DFT results

rev-vdW-DF2 gives the reaction Mo(PhEt)* + O* → Mo* + cyclo[C(CH2CH3)(O)CHCHCHCHCH]* on Mo(110) (PhEt: ethylbenzene) (remark: the saddle is only one stage's, and another may be higher; the barrier may be far too high, as the path may not begin at the reactant's lowest pose; DFT didn't follow the whole path) a d_TS(Mo-C), breaking bond of 3.29 angstrom, a C-O separation at the saddle point for the nascent bond of 1.48 angstrom, a magnitude of the imaginary frequency at the transition state in the rigid-slab approximation of 45 cm-1, a net adsorbate charge at the transition state from Bader analysis of -1.73 e and a ZPVE correction to the forward barrier height of 0.03 eV.